Simulation summary

compound, case, functional, remark, activation barrier ΔE‡ referenced to the molecule's most stable precursor state at the bond [eV]
amorphous SiO2 of low density, "reaction Si-O + NH3 → Si-NH2 + H-O of one molecule with one Si-O bond, at the bond with the lowest transition state found", r²SCAN on r²SCAN+rVV10 geometries, "barely checked against measurements; the glass is a bond-switching model; probably about 0.2 eV too low, to judge by coupled cluster on molecules", 1.41